Computed values

According to r2SCAN meta-GGA, AuIn3As2S2 [P-4m2] has an average volume per atom of 26.3 Å³/atom.
According to r2SCAN+D3(BJ), monoclinic C5H13Cl3N2Mg [P21] has an electron effective mass of 1.14 m0.
According to r2SCAN0, tetragonal Cs2TlCl5 [I4mm] (uniaxial strain ε = +1.5% along [110]) has a calculated direct gap E_g,dir of 4.632 eV, an E_strained − E_unstrained of 0.178 meV per atom and a σ_uniaxial (tensile > 0) of 0.149 GPa.
At the HISS level, rhombohedral Sc3Ag3VSe8 [R-3m] shows a calculated bandgap energy of 0.00 eV.